Computed values

formula, space group, case, theory, remark, result
Zr3TaCN3, Pmm2, -, DFT (PBEsol), -, formation energy -1.55 eV per atom
Al2GaScN4, Cmmm, at 16 GPa, HSE06 hybrid DFT, -, computed bandgap 3.46 eV
AlCuCaBa, R3m, -, DFT (PBEsol), -, bulk modulus B_0 19 GPa
CuLa, Cmcm, -, DFT-LDA, -, D(E) averaged from about 0.2 eV below to about 0.2 eV above E_F 0.921 states/eV per atom; avg. Fermi velocity v_F 2.859 10⁵ m/s
Sn2Au2InPd, R3m, -, r2SCAN meta-GGA, -, formation energy -0.19 eV per atom
Ca2NBr, R3m, -, RS-DDH, -, computed bandgap 3.91 eV
AgCu3, P-6m2, -, HISS, -, D(E) averaged from about 0.2 eV below to about 0.2 eV above E_F 0.226 states/eV per atom; avg. Fermi velocity v_F 13.73 10⁵ m/s; Voigt–Reuss–Hill shear modulus 36.19 GPa; Young's modulus E in the Hill approximation 97.81 GPa; stiffness matrix element C11 169.8 GPa; stiffness matrix element C12 97.23 GPa
Sn7Ge6PbSi2, Pm, -, TM, -, computed bandgap 0.00 eV
SrAgLiSi2, I-4m2, -, HSE06 hybrid DFT, -, D(E) averaged from about 0.2 eV below to about 0.2 eV above E_F 0.295 states/eV per atom; Voigt–Reuss–Hill shear modulus 39.64 GPa; Young's modulus E in the Hill approximation 95.83 GPa; stiffness matrix element C11 103.1 GPa; stiffness matrix element C12 26.61 GPa; stiffness matrix element C13 35.96 GPa
ZnCd3S2Te2, Cm, -, DFT (PBEsol), doubtful, direction-averaged hole mass m_h (harmonic mean) 0.168 m_0
SnRhSr, P4/nmm, -, rMS-RPBEl, -, formation energy -0.61 eV per atom
Pb4SrBaAs4, P2/m, -, DFT-LDA, -, V/N 29.4 Å3/atom
ZrV2C, P63/mmc, -, DFT (PBEsol), -, computed bandgap 0.00 eV
Tl2LaRbBr6, R3, -, r²SCAN+SOC, doubtful: it includes the strain energy of another functional's geometry, formation energy -1.77 eV per atom
ScBaSi, P4/nmm, -, revTPSS, -, V/N 28.6 Å3/atom
Cr2NbC2N, Amm2, -, HSE06 hybrid DFT, -, D(E) averaged from about 0.2 eV below to about 0.2 eV above E_F 0.157 states/eV per atom
triclinic CaGe2O5, -, "+2% biaxial strain in the (100) plane, other dimensions held", r2SCAN meta-GGA, -, computed bandgap 3.03 eV
Pt7Ir, Fm-3m, -, DFT (PBEsol), -, D(E) averaged from about 0.2 eV below to about 0.2 eV above E_F 1.691 states/eV per atom
CuSrO6I, P312, -, r2SCAN meta-GGA, doubtful: two programs disagree under PBEsol, net magnetic moment μ 0.22 μB per atom
VSi5C6, P3m1, -, PET-OMat-S (machine-learned potential), without LO-TO splitting, ω_max(Γ) 881 cm^-1
AlBa3O, Pm-3m, -, revTPSS, doubtful: it includes the strain energy of another functional's geometry, formation energy -1.10 eV per atom
anti-CdI2-type Ti2O, -, -2% uniaxial strain along [1-100], SevenNet-l3i5 (machine-learned potential), -, V/N 12.2 Å3/atom
Y2SiS, P4/mmm, -, HSEsol, -, D(E) averaged from about 0.2 eV below to about 0.2 eV above E_F 0.138 states/eV per atom; Voigt–Reuss–Hill shear modulus 56.43 GPa; Young's modulus E in the Hill approximation 138.7 GPa; stiffness matrix element C11 145.0 GPa; stiffness matrix element C12 80.14 GPa; stiffness matrix element C13 23.35 GPa
ZnCu2Sc3, P4/mmm, -, PBEsol+SOC, -, D(E) averaged from about 0.2 eV below to about 0.2 eV above E_F 0.759 states/eV per atom